Calculated properties

With DFT (PBE), we obtain for Al4PAs3 (Cm) (on the lattice of Ga4PAs3) (remark: doubtful) a mean electron mass of 0.33 m_e. With DFT (PBE), we obtain for trigonal YScF6 (P-3m1) a lattice constant a of 3.873 Å, a lattice constant c of 8.433 Å, a density of 3.756 g/cm³ and a mean distance to the nearest neighbour of 2.173 Å.